Compound; Case; Method; Remark; IR intensity gain per cell, expressed as a single line of equal peak height [km/mol]
(0001) face of 4H-SiC with each surface silicon capped by a single hydrogen atom; gain peak (mostly the antisymmetric deformation of CH3 bonded to Si) in the infrared difference spectrum (after less before, reacting groups only, field normal to the surface, 20 cm-1 line width) of the step Si-H* + SiMe3(NMe2) → Si-SiMe3* + HNMe2, cell covering 1.0 square nanometres; r2SCAN+rVV10; "not checked against measurements; the product may have lower forms"; 4.5